Calculated properties

* uncovered (110) face of molybdenum, F atom (bonded to C, and to Mo of the surface; F-C 1.54 Å, F-surface Mo 2.28 Å) of intact adsorbed hexafluorobutadiene, coverage 0.89 per nm²: PBEsol ΔSCF on r2SCAN+rVV10 geometries (remark: its lab check passed, but had no case like this; at best metastable, as a reacted form is lower) F 1s BE (vs. E$_{F}$, one-point calibration to experiment) 684.87 eV
* complex formation in water ([HfCl$_{3}$(H$_{2}$O)$_{5}$]⁺ + Cl⁻ ⇄ [HfCl$_{4}$(H$_{2}$O)$_{2}$] + 3 H$_{2}$O): LC-ωPBE-D3(BJ)/SMD//B3LYP-D4 with no outer waters (remark: the same calculation in ωB97M-V/SMD missed its lab check; the method's mean absolute error on like measurements is 8.8 log units) log10 of the association constant at 25 °C 13.9